Formula, Symmetry, Theory, Result
Y2Zn6Ge3, P-62m, r²SCAN, unscreened free-electron (Drude) plasma energy 2.23 eV; minimum unscreened plasma energy over polarizations 2.04 eV; lowest-energy plasmon 14.79 eV; solar absorptance of an opaque sample 43 %; visible light transmission (VLT) through a 10 nm film 10 %; hyperbolic bandwidth 0.00 eV
ScMgPdCu, F-43m, r²SCAN, average QTAIM atomic volume of Sc 10.9 Å^3; average QTAIM atomic volume of Mg 5.8 Å^3; average QTAIM atomic volume of Pd 27.6 Å^3; average QTAIM atomic volume of Cu 21.6 Å^3